Computed values

PBEsol ΔSCF on r²SCAN+rVV10 geometries gives an F atom (in CF2; bonded to C; one of 2 alike) of reacted CF2 (inserted into a surface Si-O bond) on dried a-SiO₂ slab with a free OH coverage of 1.4 nm⁻² and strained Si exposed at the surface (coverage 0.69 per nm²) (remark: its lab check passed, but had no case like this; one small patch, and a learned potential made the glass; the surface is metastable, as it has a lower form; other products may be lower) a core-level F 1s binding energy (from the vacuum level of the adsorbate-free surface, calibrated to one measured line) of 692.81 eV.
HSE06 ΔSCF on r²SCAN+rVV10 geometries predicts that an F atom (bonded to Si) of intact adsorbed SiF4 on F-terminated amorphous Al₂O₃ (7.2 F nm⁻²) (coverage 0.90 per nm²) (remark: its lab check passed, but had no case like this; one small patch, and a learned potential made the glass; the surface is metastable, as it has a lower form; at best metastable, as a reacted form is lower; a bond of the surface opens) has a core-level F 1s binding energy (from the vacuum level of the adsorbate-free surface, calibrated to one measured line) of 693.30 eV.